Crystal  Space group  Functional  Result
Li4BaAs2  R-3m  DFT (PBEsol)  reciprocal of the direction-averaged inverse hole effective mass 0.374 mₑ; arithmetic mean of the Voigt and Reuss shear moduli 29.85 GPa; E_VRH 70.82 GPa; elastic constant C11 86.30 GPa; elastic constant C12 15.89 GPa
RbAgSe  P4/nmm, no. 129  SG4  elastic constant C33 33.17 GPa; elastic constant C44 10.22 GPa; Hill-averaged Poisson ratio 0.279; longitudinal wave speed c_L in a polycrystal 2.739 km s⁻¹; transverse wave speed c_T in a polycrystalline solid 1.516 km s⁻¹; elastic Debye temperature θ_D 167.2 K